{"formula": "Fe3As", "sg": "Pm-3m", "xc": "DFT-LDA", "electronic density of states near the Fermi level (within about 0.2 eV) [states/eV per atom]": 1.357, "average Fermi velocity [10⁵ m/s]": 2.274, "spin polarization ratio near the Fermi energy [%]": -21.59, "largest atomic spin magnetic moment [μ_B]": 2.337}
{"formula": "D03 triiron aluminide", "case": "+0.75% uniaxial strain along [110]", "xc": "r2SCAN meta-GGA", "remark": "doubtful: the cells may differ in a second way, such as a distortion that only some of them made, so their differences needn't come from the stated change", "electronic density of states near the Fermi level (within about 0.2 eV) [states/eV per atom]": 0.601, "average Fermi velocity [10⁵ m/s]": 4.161, "spin polarization ratio near the Fermi energy [%]": -43.51, "largest atomic spin magnetic moment [μ_B]": 2.637, "mL (most magnetic element) [μ_B]": 0.056, "strain energy [meV/atom]": -9.422, "measured": "unstrained Fe3Al (Fm-3m): ordered moment = 1.46 μB (for Fe, Fe II site, average)"}
{"formula": "FeAuSb4", "sg": "P2/m, #10", "case": "+3% biaxial strain in the (001) plane, other dimensions held", "xc": "v2-sregTM", "electronic density of states near the Fermi level (within about 0.2 eV) [states/eV per atom]": 0.586}
{"formula": "Cu2Se3", "sg": "R-3m, #166", "case": "on the lattice of Cu2Te3", "xc": "r2SCAN+D3(BJ)", "electronic density of states near the Fermi level (within about 0.2 eV) [states/eV per atom]": 0.563}
{"formula": "RuIr", "sg": "P-3m1, #164", "xc": "r2SCAN meta-GGA", "remark": "doubtful: the average over energy may be far from the value at the Fermi level itself, and can even change the other way", "electronic density of states near the Fermi level (within about 0.2 eV) [states/eV per atom]": 0.846}
{"formula": "Ti3Mo4", "sg": "I4/mmm, #139", "case": "+1.6% biaxial strain in the (001) plane", "xc": "MS-PBEl", "electronic density of states near the Fermi level (within about 0.2 eV) [states/eV per atom]": 1.066}
{"formula": "Pd3Cu2AgIn2", "sg": "R3m, #160", "case": "on the lattice of Pd3Au2AgIn2", "xc": "optPBE-vdW", "electronic density of states near the Fermi level (within about 0.2 eV) [states/eV per atom]": 0.392}
{"formula": "A15 V3Al", "case": "+1.5% biaxial strain in the (001) plane, other dimensions held", "xc": "r2SCAN meta-GGA", "electronic density of states near the Fermi level (within about 0.2 eV) [states/eV per atom]": 1.778, "strain energy [meV/atom]": 5.855, "mean in-plane stress σ∥ (positive = tensile) [GPa]": 4.501}
{"formula": "Sr2Ti2O5", "sg": "P4/mmm, #123", "xc": "PBEsol+U", "electronic density of states near the Fermi level (within about 0.2 eV) [states/eV per atom]": 0.194}
{"formula": "CuInOTe", "sg": "P4/nmm, #129", "xc": "BEEF-vdW", "electronic density of states near the Fermi level (within about 0.2 eV) [states/eV per atom]": 0.433}
{"formula": "Zr6GaP2", "sg": "P-62m, #189", "case": "+3% biaxial strain in the (0001) plane", "xc": "DFT (PBEsol)", "electronic density of states near the Fermi level (within about 0.2 eV) [states/eV per atom]": 0.380, "strain energy [meV/atom]": 25.07, "mean in-plane stress σ∥ (positive = tensile) [GPa]": 6.887}
{"formula": "A15 Nb3Ir", "case": "+2.4% biaxial strain in the (111) plane, other dimensions held", "xc": "rMS-RPBEl", "electronic density of states near the Fermi level (within about 0.2 eV) [states/eV per atom]": 0.640, "strain energy [meV/atom]": 28.11, "mean in-plane stress σ∥ (positive = tensile) [GPa]": 11.05}
{"formula": "VIr4Ni3", "sg": "I4/mmm, #139", "xc": "BLYP", "electronic density of states near the Fermi level (within about 0.2 eV) [states/eV per atom]": 1.144}
{"formula": "Cu2Bi", "sg": "P6_3/mmc, #194", "xc": "r2SCAN meta-GGA", "electronic density of states near the Fermi level (within about 0.2 eV) [states/eV per atom]": 0.369}
{"formula": "Au2Ag6Bi", "sg": "Immm, #71", "case": "+2.25% shear strain between [100] and [001]", "xc": "r2SCAN meta-GGA", "remark": "doubtful", "electronic density of states near the Fermi level (within about 0.2 eV) [states/eV per atom]": 0.245}
{"formula": "Nb4Cd3", "sg": "I4/mmm, #139", "xc": "r2SCAN meta-GGA", "electronic density of states near the Fermi level (within about 0.2 eV) [states/eV per atom]": 0.956}
{"formula": "MnAl2", "sg": "P4/mmm, #123", "case": "on the lattice of MnGa2", "xc": "DFT (PBEsol)", "electronic density of states near the Fermi level (within about 0.2 eV) [states/eV per atom]": 0.650, "average Fermi velocity [10⁵ m/s]": 3.315, "spin polarization ratio near the Fermi energy [%]": 9.68, "G_Hill [GPa]": 72.77, "Hill-averaged Young's modulus [GPa]": 176.4, "elastic stiffness coefficient c11 [GPa]": 259.3}
{"formula": "TiNb2Mo3", "sg": "Cmmm, #65", "case": "+1.5% biaxial strain in the (010) plane, other dimensions held", "xc": "AM05", "electronic density of states near the Fermi level (within about 0.2 eV) [states/eV per atom]": 1.125}
{"formula": "Sn4ZnTe5", "sg": "I4, #79", "xc": "DFT (PBEsol)", "electronic density of states near the Fermi level (within about 0.2 eV) [states/eV per atom]": 0.146}
{"formula": "SrIrNi", "sg": "Imma", "case": "-0.8% uniaxial strain along [100]", "xc": "HSE12s+SOC", "electronic density of states near the Fermi level (within about 0.2 eV) [states/eV per atom]": 0.455}
{"formula": "Mo2ZrS3Te3", "sg": "P3m1", "xc": "rev-vdW-DF2", "remark": "doubtful", "electronic density of states near the Fermi level (within about 0.2 eV) [states/eV per atom]": 0.391}
{"formula": "CoCuAuNi2", "sg": "P4mm, #99", "case": "+0.8% biaxial strain in the (001) plane", "xc": "r2SCAN meta-GGA", "electronic density of states near the Fermi level (within about 0.2 eV) [states/eV per atom]": 0.851, "spin polarization ratio near the Fermi energy [%]": -63.33, "largest atomic spin magnetic moment [μ_B]": 2.072, "strain energy [meV/atom]": 0.293, "mean in-plane stress σ∥ (positive = tensile) [GPa]": 0.582}
{"formula": "Cd5Cu", "sg": "Cmmm, #65", "case": "at 8 GPa", "xc": "MS-B86bl", "electronic density of states near the Fermi level (within about 0.2 eV) [states/eV per atom]": 0.318}
{"formula": "Au6Cd", "sg": "R-3, #148", "xc": "HISS", "electronic density of states near the Fermi level (within about 0.2 eV) [states/eV per atom]": 0.207}